When neutral V_Si (next to 4 Fe) in IrFe3Sr4Si4 in P-4m2 (24-atom cell) is calculated with r2SCAN, the density of states within about 0.4 eV of the Fermi level is 0.683 states/eV per atom, the spin polarisation near the Fermi level is -15.77 %, the net spin moment of the cell is 12.09 μB and the largest spin moment on one atom is 2.642 μB.
When Bi2ZnO4 in C2/m is calculated with PBEsol, the formation energy is -1.3 eV per atom.
When the In3Ni(100) surface in P4_2/mnm (16.9 Å film) is calculated with vdW-DF-cx (remark: doubtful: it includes the strain energy of another functional's geometry), the surface energy is 0.9 J/m².
When the (100) surface of Rb3AuI2 in I4/mmm (7.6 Å film) is calculated with WC (remark: doubtful: it includes the strain energy of another functional's geometry), the surface energy is 0.2 J/m².
We ran r2SCAN on neutral B_i in Co2Fe5Mn in I4/mmm (32-atom cell, from the pure elements) and found that its formation energy is 1.0 eV.
We ran r2SCAN+rVV10 on AgCu2Al in Pmmn and found that its computed band gap is 0.0 eV.
When neutral C_i in IrTiGe in P-6m2 (36-atom cell) is calculated with N12, the density of states within about 0.4 eV of the Fermi level is 0.601 states/eV per atom.
When BiAlNi2Ti2 in I-42d is calculated with HISS+SOC, the computed band gap is 0.6 eV.
When Ag_Mg in zincblende magnesium selenide (1 in 27) is calculated with r2SCAN, the substitution energy is 3.8 eV.
We ran r2SCAN on neutral V_O in TlSr2SbO6 in R-3 (30-atom cell, from the pure elements) and found that its formation energy is 2.7 eV.
We ran PBEsol on HfNi2Cu in I4/mmm and found that its elastic Debye temperature is 365.0 K.
We ran PBEsol on Ni5Ge in Cmmm (remark: without LO-TO splitting) and found that its highest zone-center phonon frequency is 296 cm⁻¹.
We ran r2SCAN+rVV10 on the InCsBr3(110) surface in Fm-3m (16.1 Å film) and found that its ionization potential is 5.2 eV.
When Zr substituting for Ti (site 2 of 2) in Ti4TaV3C4 in R3m (1 in 8) is calculated with r2SCAN+SOC, the substitution energy is 0.4 eV.
We ran LDA on the (110) surface of Hf2ZrNi in P4/mmm (6.7 Å film) and found that its density of states within about 0.2 eV of the Fermi level is 1.335 states/eV per atom.
When USiS in P4/nmm is calculated with HSE06, the net magnetic moment is 0.7 μB per atom.
We ran r2SCAN on Ba_Sr in GaSrSi in I4_1md (1 in 10) and found that its lattice constant a is 4.416 Å, its lattice constant c is 14.71 Å, its mean distance from the doped site to its 12 nearest neighbours is 3.395 Å and its change in volume per atom is 1.338 %.
We ran PBEsol on InPtSr in P2_13 (remark: without LO-TO splitting) and found that its highest zone-center phonon frequency is 183 cm⁻¹.
We ran GFN1-xTB (tight binding) on SnGe14C in P3m1 and found that its density of states within about 0.4 eV of the Fermi level is 0.146 states/eV per atom.
When Pb_Sn in ordered Sn0.125Ge0.625Si0.25 in I-4 (1 in 5) is calculated with optB86b-vdW (remark: doubtful: it includes the strain energy of another functional's geometry), the substitution energy is 0.7 eV.
We ran HSE06 on a neutral As vacancy (site 2 of 2) in Sc8GeAs5 in I-4 (28-atom cell) and found that its density of states within about 0.4 eV of the Fermi level is 0.815 states/eV per atom.
We ran PBEsol on Ga_Si (3-fold site) in Yb3Si5 in P31m (1 in 15) and found that its density of states within about 0.4 eV of the Fermi level is 3.195 states/eV per atom.
When Mo4Pd7Pt in C2 is calculated with PBEsol, the volume is 15 Å³ per atom.
We ran r2SCAN on the RbCl3(100) surface in P-1 (22.0 Å film) and found that its mean distance to the nearest neighbour is 2.546 Å, its distance between the film's outermost nuclei is 21.05 Å and its shortest distance between two atoms is 2.262 Å.
When the CoRuZrHf(110) surface in F-43m (6.7 Å film) is calculated with PBEsol, the net magnetic moment is 0.0 μB per atom.
When As14In2Te19 in P1 (close pair) is calculated with LDA, the computed gap between filled and empty levels is 0.000 eV.
When SrCuFeCoF8 in Cmm2 is calculated with r2SCAN, the largest spin moment on one atom is 4.048 μB.
When the MoW4Nb(11-20) surface in P3m1 (6.7 Å film) is calculated with r2SCAN (remark: doubtful), the density of states within about 0.2 eV of the Fermi level is 0.810 states/eV per atom.
When the WHfMn2O8(010) surface in Cmmm (3.5 Å film) is calculated with HSE06 (remark: not the ground state), the computed band gap is 2.7 eV.
We ran r2SCAN on PdTa2 in P4/nmm and found that its formation energy is -0.3 eV per atom.
When neutral V_H in a sheet of H3OBr (35-atom cell) is calculated with HISS, the computed widest gap near the Fermi level is 3.904 eV, the computed gap between filled and empty levels is 2.552 eV, the net spin moment of the cell is 1 μB and the largest spin moment on one atom is 0.479 μB.
When Pb2HgSnTeSe3 in Pm is calculated with r2SCAN-L (remark: doubtful: it includes the strain energy of another functional's geometry), the formation energy is -0.4 eV per atom.